DFT results

When CdSnSe₂ (space group P4/mmm, #123) is calculated with PBEsol (remark: without LO-TO splitting), the top zone-centre optical mode is 129 1/cm.
We ran PBEsol on NbAgCo₃Ni (space group R3m, #160) and found that its total magnetic moment per atom is 0.38 μB per atom.
We ran PBEsol on Ca₅Se₄Te (space group I4/m, #87) (remark: without LO-TO splitting) and found that its top zone-centre optical mode is 237 1/cm.
When DyIrSi3 (space group I4mm) is calculated with MVS (remark: doubtful: the cells may be in different spin or electronic states, so their differences needn't come from the stated change), the total magnetic moment per atom is 0.94 μB per atom.
We ran HSE06 on Ca2Al3SnGe4 (space group Cm) and found that its formation enthalpy is -0.32 eV per atom.
We ran MACE-MPA-0 (machine-learned potential) on La₂NiCu (space group Amm2, #38) and found that its formation enthalpy is -0.25 eV per atom.
We ran r2SCAN+rVV10 on Hg2SnGeAs2P2 (space group C2) and found that its cell volume per atom is 25.0 Å^3/atom.
When Hf₂MoPt (space group Fm3̄m, #225) is calculated with SCAN, the formation enthalpy is -0.81 eV per atom.
We ran rev-vdW-DF2 on CoNi₂Al (space group R3̄m, #166) (remark: doubtful: it includes the strain energy of another functional's geometry) and found that its formation enthalpy is -0.12 eV per atom.
We ran mBEEF on Zr₄ZnSn (space group I422, #97) (remark: doubtful: it includes the strain energy of another functional's geometry) and found that its formation enthalpy is -0.36 eV per atom.
When K₂MoF₅ (space group P4/mmm, #123) is calculated with evGW0@r2SCAN (remark: not the ground state), the calculated E_gap is 5.35 eV.
We ran PBEsol on ScZrMo₄ (space group F4̄3m, #216) and found that its intrinsic resistivity at 300 K is 18.0 μΩ cm.